DFT results

compound & symmetry & case & functional & computed band gap [eV] \\
\hline
Zr$_6$FeCd$_5$ & No. 71 & under 6 GPa & OFR2 & 0.00 \\
C$_{24}$H$_{22}$N$_2$O$_4$ & No. 2 & - & TM & 1.76 \\